DFT results

Sc₄Nb₄Sn₃Ge (I4mm, tetragonal) by rev-vdW-DF2 (remark: doubtful: it includes the strain energy of another functional's geometry) => excess enthalpy over a mechanical mixture of P4/nmm ScNbGe and P4/nmm ScNbSn 14.54 meV/atom
Sc2Nb2SnGe (Imma) by AM05 (remark: doubtful: it includes the strain energy of another functional's geometry) => excess enthalpy over a mechanical mixture of P4/nmm ScNbGe and P4/nmm ScNbSn 22.85 meV/atom